Simulation summary

A15 trichromium silicide, under biaxial strain of -1% in the (110) plane; PET-OMat-S (machine-learned potential); strain-induced change in total energy 3.510 meV/atom; mean in-plane stress (negative in compression) -4.997 GPa
scandium gallium nitride (Sc₂GaN₃) (space group Immm), +2.4% axial strain in the [100] direction; DFT-PBEsol; strain-induced change in total energy 7.024 meV/atom; uniaxial stress σ (positive in tension) 8.780 GPa
gallium aluminum arsenide (Ga₂AlAs₃) (space group I-4m2), +2% axial strain in the [110] direction; GFN1-xTB (tight binding); strain-induced change in total energy 1.629 meV/atom; uniaxial stress σ (positive in tension) 1.140 GPa
hafnium zirconium oxide (HfZr₃O₈) (space group Pm), under biaxial strain of +1.2% in the (001) plane; MACE-MPA-0+D3(BJ) (machine-learned potential); strain-induced change in total energy 2.784 meV/atom; mean in-plane stress (negative in compression) 3.020 GPa
Eu-Ag-Bi compound EuAgBi (space group P6₃/mmc), under biaxial strain of +2% in the (0001) plane; PET-OMat-S (machine-learned potential); strain-induced change in total energy 7.250 meV/atom; mean in-plane stress (negative in compression) 1.888 GPa
KCo2Hg9 (space group P6/mmm), -2% uniaxial strain along [1-100]; PET-OMat-S (machine-learned potential); strain-induced change in total energy 0.828 meV/atom; uniaxial stress σ (positive in tension) -0.497 GPa
AlN (aluminium nitride) (space group F-43m), +2% uniaxial deformation along [001], cell otherwise fixed; DFT-PBE; strain-induced change in total energy 3.633 meV/atom; uniaxial stress σ (positive in tension) 5.611 GPa
tin lead oxide (SnPbO₃) (space group Amm2), under biaxial strain of -2.4% in the (001) plane; CHGNet 0.3.0 (machine-learned potential); strain-induced change in total energy 10.23 meV/atom; mean in-plane stress (negative in compression) -5.065 GPa
LiCrS2 (space group C2/m), +0.5% uniaxial strain along [001]; MACE-MPA-0 (machine-learned potential); strain-induced change in total energy 0.131 meV/atom; uniaxial stress σ (positive in tension) 0.515 GPa
zincblende tin monocarbide, +1.6% uniaxial deformation along [110], cell otherwise fixed; DFT-PBEsol; strain-induced change in total energy 3.140 meV/atom; uniaxial stress σ (positive in tension) 4.183 GPa
CuAu-ordered GaAlN₂ (space group P-4m2), under biaxial strain of -1.5% in the (110) plane; DFT-PBE; strain-induced change in total energy 4.362 meV/atom; mean in-plane stress (negative in compression) -4.167 GPa
In₄TeSeS₂, two-dimensional crystal, uniaxial strain of +1% in the sheet plane, transverse to the shortest primitive vector; SevenNet-0 (machine-learned potential); strain-induced change in total energy 0.399 meV/atom; 2D uniaxial stress σ (positive in tension) 0.358 N/m
alpha-magnesium metal, +0.75% axial strain in the [11-20] direction; EAM (force field); strain-induced change in total energy 0.228 meV/atom; uniaxial stress σ (positive in tension) 0.426 GPa
AlTaO4 (space group I-4m2), -3% biaxial strain in the (001) plane, other dimensions held; DFT-PBE; strain-induced change in total energy 35.64 meV/atom; mean in-plane stress (negative in compression) -16.90 GPa
Al₄P₂AsSb (space group P-42m), -3.6% axial strain in the [110] direction; PBE+D3; strain-induced change in total energy 10.74 meV/atom; uniaxial stress σ (positive in tension) -4.096 GPa
KTaO₃ (potassium tantalum oxide) (space group Pm-3m), under biaxial strain of -3.6% in the (001) plane; DFT (LDA); strain-induced change in total energy 64.42 meV/atom; mean in-plane stress (negative in compression) -24.65 GPa